First-principles data

crystal; space group; case; theory; remark; result
Cu₃MoTi₄; P4mm, no. 99; -; GGA-PBEsol; without LO-TO splitting; top optical phonon 285 cm⁻¹
Ag₂AsBiO₆; C2, no. 5; +2.4% uniaxial strain along [100]; r²SCAN; -; lowest optical phonon at the zone centre (negative if imaginary) 63.78 cm⁻¹
BCuHg₂S₄; I4̄, no. 82; -; HSEsol; -; volume 18.7 Å³ per atom
Sr3In4O9; R32; -; r²SCAN; -; highest zone-centre vibration of the computed cell 656.3 cm⁻¹